Simulation summary

Sc2SbI2 (R-3m)
functional: r2SCAN+D4
ρ_calc: 5.04 g/cm³
energy relative to competing phases: -30 meV per atom
N(EF): 0.38 per eV per atom

Ni4Zn3Si (P4/mmm)
functional: r²SCAN
incompressibility: 174 GPa

V6GeC3 (P21/m)
functional: r²SCAN
cell volume per atom: 11 Å³/atom

cubic perovskite BaNbO3 (Pm-3m)
functional: r²SCAN
ρph(300 K) along the best-conducting direction (r2SCAN): 9.94 uOhm cm
maximum-to-minimum directional resistivity ratio from the r²SCAN functional: 1.00
electrical resistivity due to phonon scattering at 77 K, calculated with Ziman's formula and the r2SCAN functional: 0.51 uOhm cm
temperature coefficient of the phonon-limited resistivity at 300 K in r2SCAN: 0.504 % per K
electron transport lifetime τtr at 300 K (Drude model, r2SCAN): 22.6 fs
r2SCAN plasma frequency: 4.67 eV

In5PbSb3Te (P1), temperature: 300
functional: HSE
four-phonon scattering rate normalized to the total rate for heat-carrying phonons at 300 K (BTE at the HSE06 level): 14.9 %
phonon mean-free-path at a normalised accumulated thermal conductivity of 0.5 at 300 K (Peierls–Boltzmann equation, HSE06): 150.0 nm

CsLa2CuSe4 (Cmcm)
functional: r²SCAN
ΔHf: -1.8 eV atom⁻¹

Y4NiS3 (R-3m)
functional: DFT-LDA
ρ_calc: 5.28 g/cm³
energy relative to competing phases: 62 meV per atom
N(EF): 0.56 per eV per atom

Fe3Co4Al (Im-3m), (321) surface plane
functional: r²SCAN
E_surf: 2.9 J m-2

Hf2TaGe2 (P4/mbm)
functional: r²SCAN
ΔHf: -0.7 eV atom⁻¹

Sr2Ni10H (Cmmm)
functional: r²SCAN
cell volume per atom: 13 Å³/atom

2H-WSe2 (P63/mmc), (0001) surface
functional: r2SCAN+rVV10
E_vac − E_VBM: 5.2 eV
experiment: ionisation energy = 5.3 eV ((0001) face, photoemission)

La3Mo2O10 (P1)
functional: r2SCAN+U
calculated electronic band gap: 1.2 eV